DFT results

RPBE on r2SCAN+rVV10 geometries gives one Ti atom on free-standing monolayer h-BN with a single B vacancy whose 3 rim atoms are replaced by O (remark: the same calculation in r2SCAN+rVV10 missed its lab check) a binding energy (at its deepest site, against the free atom, positive if bound) of 1.19 eV, an energy relative to the free atom (at the transition state for passing through) of 1.01 eV, an energy relative to an adatom on the pristine sheet (at its deepest site) of -0.82 eV and an energy relative to an adatom on the pristine sheet (at the transition state for passing through) of 1.38 eV.
ωB97M-V/SMD//B3LYP-D4 gives the second intermediate in the aqueous cleavage of the Ge-O bond of Ge(OH)3-OSiH3 (a cluster model of SiGe's oxide) by water (3 further explicit waters, in pure water, associative path; at this point: adduct) a Ge-O Wiberg bond order (bond to the leaving group) of 0.57, an intrinsic atomic orbital charge on the central Ge of 1.72 e and an intrinsic atomic orbital charge on the leaving O of -1.02 e.
a collision-limit estimate on ωB97M-V//PBE0-D3(BJ) predicts that the gas-phase reaction SiEt(OMe)3 → SiEt(OMe)2 + OMe (remark: not checked against measurements) has a log10 of an upper bound on the high-pressure rate constant in s⁻¹ (200 °C) of -37.0, a log10 of an upper bound on the high-pressure rate constant in s⁻¹ (300 °C) of -27.1 and a log10 of an upper bound on the high-pressure rate constant in s⁻¹ (400 °C) of -20.2.
DFT-HSE06 gives interstitial carbon within the layer of free-standing single-layer 2H-MoTe₂ (remark: not checked against measurements) a formation energy when neutral (from graphite) of 2.77 eV.
DD-PBE0 on HSE06 geometries gives a Mo_Hf center in monoclinic HfO₂ (P2₁/c, no. 14) (charge -1, spin 3/2, about C1 symmetry, nucleus: Mo with 6 O at 2.02 to 2.24 Å, part of the defect and with the most spin) a net spin on the atom (in its Voronoi cell) of 2.433 electrons.
HSE06 on r2SCAN+rVV10 geometries predicts that C-substituted ZrO₂ with the tetragonal P42/nmc structure and an C cation fraction of 6.25% (fully relaxed Zr₃₀C₂O₆₄ supercell, one special quasi-random structure) (remark: not checked against measurements; the tetragonal cell is distorted, and is tetragonal only on average) has a theoretical band gap (counting any defect levels) of 5.58 eV.
r2SCAN+rVV10 predicts that polar orthorhombic (Pca21) ZrO2 with Ni on 3.12% of the cation sites and compensating vacancies on 1.56% of the O sites (stress-free, one quasi-random Zr31NiO63 cell, uniform polarization reversal with oxygen crossing the cation planes, through Pbcm) (remark: this method missed its lab check; real films switch at far lower fields) has an intrinsic coercive field from the path's steepest slope (forward) of 13.5 MV/cm and an intrinsic coercive field from the path's steepest slope (backward) of 13.5 MV/cm.
r2SCAN + Landauer transport gives Ti at the Σ9 (221)[1-10] symmetric tilt grain boundary in fcc Cu (substituting for Cu, 1.3 solute atoms per nm²) (remark: this method missed its lab check on pure metals' clean boundaries; may not be converged) a specific resistance added to the clean boundary's of 0.151 fΩ m², a specific resistance of 0.401 fΩ m², a mean electron reflection probability of 31.4 % and a Landauer conductance per area of 0.7824 ×10¹⁵ S/m².